CuMn<sub>2</sub>N<sub>5</sub>P<sub>2</sub> (space group Cmc2<sub>1</sub>, No. 36) was studied in r2SCAN+U, where its spin-phonon shift at the Brillouin zone centre equals 19 cm⁻¹ and its minimum zone-centre optical phonon frequency over the two magnetic orderings equals 83 cm⁻¹. Within r²SCAN, B<sub>4</sub>CaMn (space group Pbam, No. 55) is found to have a spin-phonon shift at the Brillouin zone centre of 52 cm⁻¹ and a minimum zone-centre optical phonon frequency over the two magnetic orderings of 157 cm⁻¹.